Simulation summary

ordered AgGaSe0.5S1.5 (space group C2) by DFT-r2SCAN -> r2SCAN ωln for hole doping of 0.1 per atom 10.9 meV